Computed values

Compound; Symmetry; System; Theory; Separation of the neighboring copper atoms pulled apart most under tensile loading to 0% strain [Å]; Separation of the neighboring copper atoms pulled apart most under tensile loading to 1.2% strain [Å]; Separation of the neighboring copper atoms pulled apart most under tensile loading to 3% strain [Å]; Separation of the neighboring copper atoms pulled apart most under tensile loading to 6% strain [Å]; Separation of the neighboring copper atoms pulled apart most under tensile loading to 9% strain [Å]; Separation of the neighboring copper atoms pulled apart most under tensile loading to 12% strain [Å]
copper; Fm-3m; strained along the (110) plane normal, no lateral cell relaxation; r2SCAN; 2.527; 2.557; 2.603; 2.678; 2.754; 2.830